2H-Si0.5Ge0.5; DFT-PBE; density 3.813 g/cm³; mean distance to the nearest neighbour 2.420 Å; lattice constant a 3.945 Å; lattice constant c 6.509 Å; mean distance from the Ge site to its 4 nearest neighbours 2.424 Å
rock-salt ZnO, [110] axis strained uniaxially by +2%; DFT-PBEsol; density 6.875 g/cm³; mean distance to the nearest neighbour 2.116 Å; shortest distance from O to its first shell of neighbours 2.116 Å; longest distance from O to its first shell of neighbours 2.156 Å; mean transverse strain -0.636 % [measured: unstrained ZnO (rock salt, Fm-3m): density 6.91 g/cm³]
Ga3Al3N4Sb2 (P3m1, trigonal); rev-vdW-DF2; density 5.190 g/cm³; mean distance to the nearest neighbour 2.155 Å; lattice constant a 3.136 Å; lattice constant c 22.15 Å; mean distance from the Ga site to its first shell of neighbours 2.628 Å
ScMgGe (P63/mmc, hexagonal); DFT (r2SCAN); density 4.156 g/cm³; mean distance to the nearest neighbour 2.777 Å; lattice constant a 4.558 Å; lattice constant c 6.302 Å; mean distance from the Mg site to its 7 nearest neighbours 2.881 Å
ordered Zn0.5Hg0.5Te (P4/mmm, tetragonal); DFT-PBEsol; density 8.617 g/cm³; mean distance to the nearest neighbour 2.922 Å; lattice constant a 4.145 Å; lattice constant c 5.845 Å; mean distance from the Zn site to its 6 nearest neighbours 2.928 Å
Sc4Y2O9 (R3, rhombohedral); DFT-PBEsol; density 4.735 g/cm³; mean distance to the nearest neighbour 2.091 Å; lattice constant a 5.960 Å; lattice constant c 17.15 Å; mean distance from the Sc site to its first shell of neighbours 2.221 Å
PbZrCO (P3m1, trigonal); rev-vdW-DF2; density 7.147 g/cm³; mean distance to the nearest neighbour 2.182 Å; lattice constant a 3.752 Å; lattice constant c 6.220 Å; mean distance from the Zr site to its 4 nearest neighbours 2.181 Å
Sn2C3Si3 (R3m, rhombohedral); DFT-PBE; density 4.658 g/cm³; mean distance to the nearest neighbour 2.023 Å; lattice constant a 3.227 Å; lattice constant c 42.42 Å; mean distance from the C site to its 4 nearest neighbours 1.997 Å